[r2SCAN meta-GGA] an O vacancy with added 2 H near the interface of amorphous Al2O3 on amorphous InGaZnO4, 2.0 Å into the amorphous Al2O3 from interface 2 (remark: one site in one model; shallow levels aren't counted; the passivant doesn't stay bonded at the defect; includes a wider rearrangement of the stack; its depth differs with its charge): lowest-formation-energy charge state across the whole amorphous InGaZnO4 band gap = 4 e
[r2SCAN meta-GGA] an O vacancy with added Cl near the interface of amorphous SiO2 on amorphous InGaZnO4 (model 2), 2.3 Å into the amorphous InGaZnO4 from interface 1 (remark: one site in one model; shallow levels aren't counted): lowest-formation-energy charge state across the whole amorphous InGaZnO4 band gap = 1 e
[r2SCAN meta-GGA] tin on the gallium site near the interface of a-HfO2 on a-InGaZnO4, 3.3 Å from interface 1 in a-InGaZnO4, coordinated by 4 O (remark: one site in one model; shallow levels aren't counted; includes a wider rearrangement of the stack): lowest-formation-energy charge state across the whole amorphous InGaZnO4 band gap = 1 e